DFT results

| compound | case | method | remark | binding energy E_b of the chlorine 2p3/2 level with respect to the vacuum level of the surface without adsorbates (calibrated to one measured line) [eV] |
|---|---|---|---|---|
| Cl-covered Si(100)-p(2×1) with all dimers doubly occupied (one Cl per dimer Si) | surface Cl atom (bonded to Al of the adsorbate; 2.5 Å above the adsorbate-free surface's top heavy atom) beside reacted AlMe2Cl (split into CH3AlCl2 (with Cl from the slab, with no bond to the surface) and CH3 (on Si)), 0.85 nm⁻² coverage | r2SCAN ΔSCF on r2SCAN+rVV10 geometries | its lab check passed, but had no case like this; other products may be lower | 204.59 |